tetragonal YMoGa (P4/nmm, #129) by r2SCAN meta-GGA -> N(E) within ~0.2 eV of EF 0.387 states/eV per atom, spin polarization near EF 38.08 %, largest local spin magnetic moment μ_spin 0.267 Bohr magnetons
hexagonal Nb3N (P-6m2, #187), on the lattice of Re3N by HSE06 hybrid DFT -> N(E) within ~0.2 eV of EF 0.584 states/eV per atom, average Fermi velocity 4.717 10⁵ m/s
hexagonal Zn2InN (P63/mmc, #194), on the lattice of Mg2InN by r2SCAN+D3(BJ) -> N(E) within ~0.2 eV of EF 0.320 states/eV per atom
cubic Zn3GeN (Pm-3m, #221) by WC -> N(E) within ~0.2 eV of EF 0.423 states/eV per atom
V4Ta (R-3m) by DFT-LDA -> N(E) within ~0.2 eV of EF 1.673 states/eV per atom
tetragonal ZrNi2Si2 (I4/mmm, #139), at 10 GPa by PBEsol+SOC -> N(E) within ~0.2 eV of EF 0.574 states/eV per atom
tetragonal ScTiV2P2 (I4mm, #107) by OFR2 -> N(E) within ~0.2 eV of EF 0.383 states/eV per atom
WC-type MoP by TPSS -> N(E) within ~0.2 eV of EF 0.392 states/eV per atom, average Fermi velocity 6.201 10⁵ m/s, direction-averaged Drude plasma frequency 5.455 eV, in-plane Drude plasma frequency 5.145 eV, Drude plasma energy ħω_p along the c axis 6.029 eV, direction-averaged ρλ 11.31 10⁻¹⁶ Ω m²
tetragonal Sc2HfGa (P4/mmm, #123) by r2SCAN meta-GGA -> N(E) within ~0.2 eV of EF 0.877 states/eV per atom, average Fermi velocity 3.028 10⁵ m/s, direction-averaged Drude plasma frequency 3.850 eV, in-plane Drude plasma frequency 4.297 eV, Drude plasma energy ħω_p along the c axis 2.748 eV, direction-averaged ρλ 13.09 10⁻¹⁶ Ω m²
tetragonal YB2 (I4/mmm, #139) by DFT-LDA -> N(E) within ~0.2 eV of EF 0.549 states/eV per atom, average Fermi velocity 5.436 10⁵ m/s
tetragonal V3Ag2 (I4/mmm, #139) by DFT-LDA -> N(E) within ~0.2 eV of EF 0.791 states/eV per atom
rhombohedral ordered Ga0.4Al0.6 (R-3m, #166) by r2SCAN+SOC -> N(E) within ~0.2 eV of EF 0.387 states/eV per atom
Zr3Ir2PdAl3 (P-62m) by DFT (PBEsol) -> N(E) within ~0.2 eV of EF 0.454 states/eV per atom, Voigt–Reuss–Hill shear modulus 55.16 GPa, Young's modulus (Voigt–Reuss–Hill average) 149.0 GPa, C11 256.9 GPa, C12 105.0 GPa, C13 156.5 GPa
cubic FeSi (Pm-3m, #221), +2% biaxial strain in the (111) plane by WC -> N(E) within ~0.2 eV of EF 0.328 states/eV per atom, strain-induced change in total energy 9.594 meV/atom, half-trace of the in-plane stress tensor (compression negative) 7.686 GPa
orthorhombic Zr4RhCu (Cmmm, #65), on the lattice of Ti4RhCu by r2SCAN+SOC -> N(E) within ~0.2 eV of EF 0.394 states/eV per atom
hexagonal ZnHf4InC2 (P-6m2, #187), on the lattice of MgHf4InC2 by r2SCAN+D3(BJ)-ATM -> N(E) within ~0.2 eV of EF 0.408 states/eV per atom
WRu (Pmma) by HSE06 hybrid DFT -> N(E) within ~0.2 eV of EF 0.754 states/eV per atom, average Fermi velocity 4.609 10⁵ m/s
orthorhombic Si2CGe (Pmm2, #25), -2.25% uniaxial strain along [010] by HSE06 hybrid DFT -> N(E) within ~0.2 eV of EF 0.025 states/eV per atom, longitudinal stress in uniaxial tension (+) or compression (−) -5.256 GPa
tetragonal LaHfIr2 (P4/mmm, #123) by SG4 -> N(E) within ~0.2 eV of EF 0.801 states/eV per atom, average Fermi velocity 3.500 10⁵ m/s, Voigt–Reuss–Hill shear modulus 47.98 GPa, Young's modulus (Voigt–Reuss–Hill average) 130.6 GPa, C11 197.2 GPa, C12 118.3 GPa
Ta (Im-3m), +2.4% uniaxial strain along [111] by HISS+SOC -> N(E) within ~0.2 eV of EF 1.052 states/eV per atom, average Fermi velocity 6.690 10⁵ m/s, strain-induced change in total energy 8.121 meV/atom, longitudinal stress in uniaxial tension (+) or compression (−) 6.079 GPa
hexagonal VNi5 (P-62m, #189) by BEEF-vdW -> N(E) within ~0.2 eV of EF 1.142 states/eV per atom
LaAuSi (P63mc) by HSE06 hybrid DFT -> N(E) within ~0.2 eV of EF 0.336 states/eV per atom
LaCuGe (P-6m2) by DFT (PBEsol) -> N(E) within ~0.2 eV of EF 0.649 states/eV per atom, average Fermi velocity 2.701 10⁵ m/s, direction-averaged Drude plasma frequency 2.786 eV, in-plane Drude plasma frequency 3.030 eV, Drude plasma energy ħω_p along the c axis 2.220 eV, direction-averaged ρλ 25.76 10⁻¹⁶ Ω m²
beta-Nb2N by SCAN+rVV10 -> N(E) within ~0.2 eV of EF 0.373 states/eV per atom
tetragonal Ag2AuIn (P4/mmm, #123) by revTPSS -> N(E) within ~0.2 eV of EF 0.283 states/eV per atom, average Fermi velocity 12.17 10⁵ m/s
tetragonal Mg6In2C (P4/mmm, #123) by HSE06 hybrid DFT (remark: doubtful: the average over energy may be far from the value at the Fermi level itself, and can even change the other way) -> N(E) within ~0.2 eV of EF 0.305 states/eV per atom
orthorhombic Li2Al (Cmcm, #63), on the lattice of Li2Ga by OFR2 -> N(E) within ~0.2 eV of EF 0.251 states/eV per atom
orthorhombic TiMoAgAl (Pmmm, #47) by optB88-vdW -> N(E) within ~0.2 eV of EF 0.496 states/eV per atom, average Fermi velocity 3.200 10⁵ m/s
tetragonal SrPd2SiAs (I4mm, #107) by r2SCAN+SOC -> N(E) within ~0.2 eV of EF 0.438 states/eV per atom
orthorhombic Ti3Zn2In (Cmmm, #65) by HSE06 hybrid DFT -> N(E) within ~0.2 eV of EF 0.350 states/eV per atom, spin polarization near EF 14.74 %, largest local spin magnetic moment μ_spin 1.109 Bohr magnetons
Al4N2PAs (P-42m) by DFT (PBEsol) -> N(E) within ~0.2 eV of EF 0.181 states/eV per atom
tetragonal ZrAgGa2 (P4/mmm, #123), +3% biaxial strain in the (001) plane, other dimensions held by sX-LDA -> N(E) within ~0.2 eV of EF 0.309 states/eV per atom, average Fermi velocity 7.275 10⁵ m/s